{"formula": "AuK2Br4", "sg": "P2/m, #10", "xc": "r2SCAN+rVV10", "volume [Å³ per atom]": 33.2}